Calculated properties

monoclinic In2Al2N3P (010) surface (No. 8), thickness t = 8.8 Å
functional: HSE06
ionization potential: 5.95 eV

hexagonal Co3Ga (0001) surface (No. 194), thickness t = 6.1 Å
functional: r2SCAN
calculated energy gap: 0.00 eV